{"formula": "EI fragmentation NiCl(OH) + e⁻ → [OH]⁺ + NiCl + 2e⁻ (gas phase)", "xc": "CCSD(T)//ωB97X-D3(BJ)", "remark": "not checked against measurements", "thermochemical threshold energy at 0 K [eV]": 16.86}
{"formula": "sixfold-coordinated site on GaF3(01-12)", "case": "reaction Ga(hfac)2* + F* → Ga vacancy + GaF(hfac)2(g) at a top Ga atom (originally bonded to 6 F), surface unit cell of 2.01 nm²", "xc": "RPBE//r²SCAN+rVV10", "remark": "not checked against measurements; a state may be metastable", "desorption energy of the etch product [eV]": -0.84}
{"formula": "B20 CoSi", "sg": "P213", "case": "averaged over orientations, single crystal with fully diffuse surfaces", "xc": "PBEsol + a Boltzmann size-effect model", "remark": "not checked against measurements; its bulk resistivity comes from a calculation that missed its lab check; leaves out conduction by topological surface states", "square-wire resistivity at 295 K (5 nm wide) [μΩ cm]": 304, "square-wire resistivity at 295 K (10 nm wide) [μΩ cm]": 194, "square-wire resistivity at 295 K (20 nm wide) [μΩ cm]": 134, "square-wire resistivity at 295 K (50 nm wide) [μΩ cm]": 93.5}
{"formula": "CuAl", "sg": "#12", "case": "Cu–vacancy pair on the Al sublattice, beta = 125°", "xc": "DFT-PBEsol", "remark": "not checked against measurements; its lowest form is Cu vacancy plus 2 × Cu on Al's site", "binding energy (positive if they attract) (Cu vacancy and 2 × Cu on Al's site) [eV]": -0.09}
{"formula": "wurtzite GaN co-doped with Mg (16.7% of cation sites) and Si (16.7% of cation sites)", "case": "(0001) film, ε_xx = ε_yy = -2%, single SQS cell (Ga32Mg8Si8N48)", "xc": "r²SCAN+rVV10", "remark": "not checked against measurements", "lattice constant a [Å]": 3.102, "lattice constant c [Å]": 5.180}
{"formula": "gas-phase reaction P(OiPr)3 → P(OiPr)2 + OiPr", "xc": "ωB97M-V//PBE0-D3(BJ)", "remark": "not checked against measurements", "bond dissociation enthalpy at 298 K [kJ/mol]": 395.5, "Gibbs energy of reaction at 298 K and 1 bar [kJ/mol]": 334, "Gibbs energy of reaction at 500 K and 1 bar [kJ/mol]": 290, "Gibbs energy of reaction at 700 K and 1 bar [kJ/mol]": 246}
{"formula": "HfNi4P2", "sg": "#136", "case": "cell and coordinates from the r²SCAN meta-GGA", "xc": "DFT-HSE06", "mean Fermi velocity [×10⁵ m/s]": 4.19}
{"formula": "the aqueous cleavage of the Si-N bond of Si(NH2)3-N(SiH3)2 (a cluster model of silicon nitride) by water (helped by NH4⁺)", "case": "3 further explicit waters, etchant at 1 mol/L, associative path", "xc": "ωB97M-V/SMD//B3LYP-D4", "remark": "this method missed its lab check", "electronic energy of the reactant complex relative to the separated reactants [kJ/mol]": -47.7, "electronic energy of the first transition state relative to the separated reactants (Si-O forms and H transfer) [kJ/mol]": -20.1, "electronic energy of the first intermediate relative to the separated reactants (adduct) [kJ/mol]": -77.0, "electronic energy of the second transition state relative to the separated reactants (H transfer) [kJ/mol]": -59.9, "electronic energy of the second intermediate relative to the separated reactants (adduct) [kJ/mol]": -102.5, "electronic energy of the third transition state relative to the separated reactants (Si-O forms) [kJ/mol]": -60.2}
{"formula": "LuHCl", "sg": "#166", "case": "cell and coordinates from the r²SCAN meta-GGA", "xc": "DFT-PBEsol", "remark": "without dispersion, so weakly bound layers or chains may lie too far apart", "product ρλ of resistivity and mean free path (constant mean free path, along a) [×10⁻¹⁶ Ω m²]": 46.7, "product ρλ of resistivity and mean free path (constant mean free path, along c) [×10⁻¹⁶ Ω m²]": 1310, "product ρλ of resistivity and mean free path (constant mean free path, from the conductivity's mean over directions) [×10⁻¹⁶ Ω m²]": 68.9}
{"formula": "gas-phase dissociative electron attachment e⁻ + TaCl2(OMe) → TaCl2⁻ + OCH3", "xc": "B2GP-PLYP-D3(BJ)//ωB97X-D3(BJ)", "remark": "not checked against measurements; a ground state's spin is unsure", "thermochemical threshold energy at 0 K [eV]": 3.62}
{"formula": "neutral O atom interacting with a neutral Cr atom in vacuum", "case": "most stable electronic state found, plus sign indicates excess positive charge on the Cr side", "xc": "scalar-relativistic r²SCAN", "dipole moment (0.125 Å apart) [D]": -0.86, "dipole moment (0.15 Å apart) [D]": -0.76, "dipole moment (0.2 Å apart) [D]": -2.30, "dipole moment (0.25 Å apart) [D]": -0.60, "dipole moment (0.3 Å apart) [D]": 0.08, "dipole moment (0.35 Å apart) [D]": 0.12}
{"formula": "neutral Zn atom interacting with a neutral Ag atom in vacuum", "case": "lowest state found, repulsive part of V(R), classical collision of moving Zn with stationary Ag, lab-frame projectile energy", "xc": "scalar-relativistic r²SCAN", "remark": "not checked against measurements", "nuclear stopping cross section (at 161 eV) [eV Å²]": 329, "nuclear stopping cross section (at 482 eV) [eV Å²]": 623, "nuclear stopping cross section (at 1606 eV) [eV Å²]": 1120, "nuclear stopping cross section (at 4818 eV) [eV Å²]": 1810}
{"formula": "V_O defect in amorphous InGaZnO4 with a low density of 4.75 g/cm³", "case": "E_F − E_CBM = 0, Δμ = 0 with respect to ½O2", "xc": "DD-PBE0", "remark": "a learned potential made the glass; not checked against measurements", "standard deviation over samples of the formation energy at the most stable site (charge +2) [eV]": 0.14, "standard deviation over samples of the formation energy at the most stable site (charge 0) [eV]": 0.11}
{"formula": "clean Mo(110)", "case": "reaction C4H10N* → C4H9* + HN* at a full inhibitor layer of butylamine (bound by BuNH2 → C4H10N* + ½ H2; 5.9 per nm²), 1.54 nm² surface unit cell", "xc": "RPBE//r²SCAN+rVV10", "remark": "r2SCAN+rVV10 missed its lab check on layers' densities and losses; the products may lie far above their lowest places", "reaction energy (to the adsorbed products) [eV]": 0.12}
{"formula": "gaseous InMe3(SMe2)", "case": "name: (dimethyl sulfide)trimethylindium", "xc": "ωB97M-V//ωB97X-D3(BJ)", "C 2p share of the orbital emptied by vertical ionization [%]": 76, "In 5p share of the orbital emptied by vertical ionization [%]": 11, "H 1s share of the orbital emptied by vertical ionization [%]": 5, "C 2s share of the orbital emptied by vertical ionization [%]": 5, "root-mean-square radius of the orbital emptied by vertical ionization [Å]": 2.1}
{"formula": "aqueous conversion of [Ti(OH)3(H2O)3] (octahedral, doublet) to [Ti(OH)3(H2O)2] (trigonal bipyramidal, doublet)", "case": "balancing H2O in the liquid state", "xc": "LC-ωPBE-D3(BJ)/SMD//B3LYP-D4 with no outer waters", "remark": "not checked against measurements", "standard Gibbs energy change at 25 °C [kJ/mol]": -3.9}
{"formula": "bare rutile SnO2(110)", "case": "top Sn atom (originally bonded to 5 O) carrying 1 CF3COO (the surface has 1 H on its O atoms), 1.29 nm² cell", "xc": "r²SCAN+rVV10", "remark": "sensitive to the slab's thickness", "Bader charge of the Sn atom [e]": 2.61, "total Bader charge of the ligands [e]": -0.69, "outward displacement of the Sn atom [Å]": 0.09, "length of the Sn atom's shortest bond to the surface [Å]": 2.04, "number of the Sn atom's remaining bonds to the surface": 5}
{"formula": "F adatom on clean GaAs(110)", "case": "coverage of 0.74 nm⁻²", "xc": "HSE06-D3//r²SCAN+rVV10", "remark": "the same calculation in r2SCAN+rVV10 missed its lab check", "adsorption energy (negative if bound) [eV]": -3.53, "adsorption energy (against half a free F2 molecule) [eV]": -2.76}
{"formula": "Al(CH3CH(CH2)CH3)Cl adsorbed on Al/Ni-terminated NiAl(110)", "xc": "r²SCAN+rVV10//rev-vdW-DF2", "remark": "the same calculation in rev-vdW-DF2 missed its lab check", "formation energy (against Al(s), CH4(g), HCl(g) and H2(g)) [eV]": 0.16}
{"formula": "the fcc Ir(111) / about 10 Å of melt-quenched TaN / fcc Ir(111) junction", "case": "the lowest in energy of 3 small samples, listed from the bottom up, close-packed rows parallel, the two leads aligned", "xc": "r²SCAN + Landauer transport", "remark": "this method missed its lab check on sharp joins of pure metals; a learned potential made the glass; the film is partly ordered", "specific resistance [fΩ m²]": 6.48, "mean electron reflection probability [%]": 92.5, "Landauer conductance per area [×10¹⁵ S/m²]": 0.1427}
{"formula": "gas-phase dissociative ionization e⁻ + ScCl2(SMe) → ScCl(SMe)⁺ + Cl + 2 e⁻", "xc": "ωB97M-V//ωB97X-D3(BJ)", "remark": "not checked against measurements", "thermochemical threshold energy at 0 K [eV]": 11.75}
{"formula": "amorphous In-Ga-Zn oxide (In:Ga:Zn = 2:1:1)", "case": "O atom (bonded to 4 In; 3.87 Å from the defect) at interstitial H (charge -1; as a hydroxyl; nearest metals Ga at 2.4 Å, In at 2.7 Å, In at 2.7 Å, In at 2.8 Å and In at 2.8 Å)", "xc": "HSE06 on r²SCAN geometries", "remark": "such values missed their lab check; a learned potential made the glass; metals trap two of the electrons, and in HSE06 such forms are almost never as stable as charge +1", "quadrupole coupling C_Q of ¹⁷O [MHz]": 2.74}
{"formula": "gas-phase dissociative ionization e⁻ + CuCp(NMe3) → Cu(NMe3) + Cp⁺ + 2 e⁻", "xc": "B2GP-PLYP-D3(BJ)//ωB97X-D3(BJ)", "remark": "not checked against measurements", "thermochemical threshold energy at 0 K [eV]": 11.57}
{"formula": "a-In-Zn-O (cation ratio In:Zn = 1:3)", "case": "Zn atom (neighbours O at 1.95, 1.98 and 2.01 Å; H at 1.78 and 1.86 Å; nearest metal Zn at 2.94 Å; 1.78 Å from the defect) at an O vacancy holding two H (charge +1; as two H on metals; the missing O was bonded to 1 In and 3 Zn; nearest metals Zn at 1.9 Å, Zn at 2.1 Å, Zn at 2.2 Å, In at 2.4 Å and Zn at 3.0 Å)", "xc": "HSE06 on r²SCAN geometries", "remark": "a learned potential made the glass; the structure isn't a minimum in HSE06; the isotropic part lacks core polarization; this form is never the stable one in HSE06", "isotropic ⁶⁷Zn hyperfine coupling [MHz]": -41.8, "principal ⁶⁷Zn hyperfine value (smallest in size) [MHz]": -29.7, "principal ⁶⁷Zn hyperfine value (middle in size) [MHz]": -42.1, "principal ⁶⁷Zn hyperfine value (largest in size) [MHz]": -53.6}
{"formula": "LiTaO3", "sg": "#161", "case": "LiNbO3-type phase, compressed in the [2-1-10] direction under uniaxial stress conditions", "xc": "DFT-r2SCAN", "distance between the Ta-O neighbours that the load stretches most (at 18% compressive strain) [Å]": 2.489}
{"formula": "otherwise H-covered Si(001)-2×1", "case": "reaction NH3(g) → NH2* + H* (dissociative adsorption; NH2 goes to the Si atom and H to the Ge atom) at the two atoms of one dimer (bare Si and bare Ge), 2.36 nm² cell", "xc": "ωB97M-V//r²SCAN+rVV10 with a CCSD(T) cluster correction", "remark": "not checked against measurements", "adsorption energy before reaction (negative if bound) [eV]": -1.46, "reaction energy (from the separated reactants to the product) [eV]": -2.12}
{"formula": "gaseous AlH(nBu)", "case": "name: butylhydridoaluminium", "xc": "ωB97M-V//ωB97X-D3(BJ)", "Al 3p share of the orbital emptied by vertical ionization [%]": 50, "Al 3s share of the orbital emptied by vertical ionization [%]": 23, "C 2p share of the orbital emptied by vertical ionization [%]": 10, "H 1s share of the orbital emptied by vertical ionization [%]": 9, "share of the orbital emptied by vertical ionization that lies outside the free atoms' occupied shells [%]": 6, "root-mean-square radius of the orbital emptied by vertical ionization [Å]": 1.9}
{"formula": "polar orthorhombic (Pca21) ZrO2 with Gd on 6.25% of the cation sites, Si on 3.12% of the cation sites and compensating vacancies on 1.56% of the O sites", "case": "stress-free, one quasi-random Zr29Gd2SiO63 cell, single domain, axis 1 the long one and 3 along the polarization as counted from fluorite", "xc": "DFT-HSE06", "remark": "not checked against measurements", "elastic constant C44 [GPa]": 71, "elastic constant C55 [GPa]": 58, "elastic constant C66 [GPa]": 97}
{"formula": "Pd", "sg": "#225", "case": "hydrogen hopping between interstitial positions, at the highest-energy saddle point for 3D diffusion, H coordinated by 3 Pd", "xc": "DFT-r2SCAN", "remark": "run without spin, though r2SCAN would give the crystal moments", "shortest H-Pd distance [Å]": 1.70, "distance of H from the nearest ideal Pd site [Å]": 1.60, "length of H's hop [Å]": 1.70}
{"formula": "CsCl-type RuAl(110)/14.3 O atoms per nm²/CsCl-type RuAl(110) junction", "case": "from bottom to top, no twist between close-packed directions", "xc": "LDA + Landauer transport", "remark": "the same calculation in r2SCAN missed its lab check on sharp joins of pure metals; an idealized interface; its magnetic state is unsure; a lower structure may exist", "specific resistance of one spin channel alone (spin up) [fΩ m²]": 12.1, "specific resistance of one spin channel alone (spin down) [fΩ m²]": 12.1}
{"formula": "a-In–Ga–Zn–O with cation ratio In:Ga:Zn = 5:1:6", "case": "O atom (of a hydroxyl; neighbours In at 2.10 Å (which has 4 O), In at 2.26 Å (6 O); H at 0.979 Å; 0.98 Å from the defect) at interstitial H (charge +1; as a hydroxyl; nearest metals Zn at 2.5 Å, Zn at 2.6 Å, In at 2.6 Å, In at 2.6 Å and In at 2.8 Å), spectral broadening 1 eV, measured ZnO peak used as the energy calibration standard", "xc": "r²SCAN with half a core hole", "remark": "such values missed their lab check; a learned potential made the glass", "onset of the O K-edge absorption (where the cross-section reaches 0.25 Mb) [eV]": 532.72, "centroid of the O K-edge absorption (over 528 to 548 eV) [eV]": 539.63, "peak energy of the O K-edge absorption (1st of 3 peaks) [eV]": 534.1, "peak energy of the O K-edge absorption (2nd of 3 peaks) [eV]": 538.9, "peak energy of the O K-edge absorption (3rd of 3 peaks) [eV]": 542.7}
{"formula": "a-In–Ga–Zn–O with cation ratio In:Ga:Zn = 3:1:1", "case": "O atom (bonded to 2 In and 1 Zn; 3.55 Å from the defect) at an O vacancy (charge +2; the missing O was bonded to 2 In and 1 Zn; nearest metals In at 2.6 Å, In at 2.6 Å, Zn at 2.9 Å, Ga at 3.1 Å and In at 3.5 Å)", "xc": "DFT-r2SCAN", "remark": "such values missed their lab check; a learned potential made the glass; includes a lasting rearrangement of the glass", "quadrupole coupling C_Q of ¹⁷O [MHz]": 5.07, "field-gradient asymmetry η": 0.66}